Computed values

Crystal	Space group	Case	Functional	Remark	Result
a-Ga2O3	-	Ga atom (neighbours O at 1.90, 2.01, 2.01, 2.05 and 2.18 Å; H at 1.73 Å; nearest metal Ga at 2.96 Å; 1.73 Å from the defect) at an O vacancy with one H 3.4 Å away (charge 0; as H on metal; the missing O was bonded to 3 Ga; the metals nearest to the vacant site are Ga at 2.2 Å, Ga at 2.4 Å, Ga at 2.6 Å, Ga at 3.1 Å and Ga at 3.3 Å)	r2SCAN meta-GGA	a learned potential made the glass; this form is never the stable one in HSE06	net s spin on the atom (in its PAW sphere) 0.002 electrons; net p spin on the atom (in its PAW sphere) 0.002 electrons; net d spin on the atom (in its PAW sphere) 0.002 electrons
the aqueous cleavage of the Si-O bond of Si(OH)3-OAl(OH)2(H2O) (a cluster model of a silicate of Al) by HF2⁻	-	3 further explicit waters, etchant at 1 mol/L, associative path	PBE0-D3(BJ)/SMD//B3LYP-D4	this method missed its lab check; the metal has fewer neighbors than in many solids, so may react far more easily than its film; the metal may hold too few waters; forms with a further bridge, which can be much lower, were left out	log10 of the Eyring rate per bond in s⁻¹ (25 °C, 1 mol/L of etchant) 3.3
bare Ru(0001) surface	-	ordered monolayer of the carboxylic acid C12H25NO2 (R-COOH → RCOO* + ½ H2, R = 11-aminoundecyl), 4.54 molecules per nm², 2 per cell	BEEF-vdW on rev-vdW-DF2 geometries	not checked against measurements	reaction energy per molecule (from the uncoated surface and the gas, negative if favourable) -1.70 eV; work function of the uncoated surface 5.23 eV
cubic titanium carbide	Fm-3m	interstitial Cl atom (Cl_i), most stable site, Cl taken from HCl with release of H2	RPBE on rescaled r2SCAN geometries	not checked against measurements; the lowest interstitial has a host atom off its site, which may take a high barrier to reach	solution energy (without zero-point energy) 4.80 eV; solution energy (with zero-point energy from r2SCAN) 4.82 eV